HSE06 gives the (110) facet of CoPtCuAl5 [P4mm] (film 10.0 angstroms in thickness) a net spin moment of 0.13 μB per atom.
vdW-DF-cx predicts that Tl2MnBr2Cl4 [I4/mmm] has a highest spin magnetic moment among all atomic sites of 2.728 μB.
LDA gives a 2D form of HfSSe [C2/m] (3 monolayers) an IP of 5.98 eV.
SCAN predicts that Zr3N2 [R-3c] (remark: doubtful: it includes the strain energy of another functional's geometry) has a ΔH_f of -1.64 eV/atom.
r2SCAN gives Au6MgCu7 [Amm2] a ΔH_f of -0.07 eV/atom.
HISS predicts that the (11-20) surface of Mg2CdZn2Se5 [R3m] (8.2 Å film) has an IP of 6.77 eV.
PBEsol gives a Pd dopant on an Al site (PdAl) (4-fold site) in brownmillerite dicalcium aluminate (1-in-8 replacement) a substitutional energy of 8.53 eV.
HSE06 gives the (10-11) facet of Nb3N2 [R-3c] (film 6.5 angstroms in thickness) (remark: doubtful: it includes the strain energy of another functional's geometry) a specific surface energy of 2.55 J m-2.